We ran r²SCAN on Ti substitution for Mo at the (103)[010] symmetric tilt GB in C11b-type MoSi₂ (substituted for the most compressed Mo atom, one solute atom per 0.99 nm² of grain boundary) (remark: not checked against measurements) and found that its segregation energy from a substitutional site in bulk MoSi2 (negative if bound) is -0.11 eV.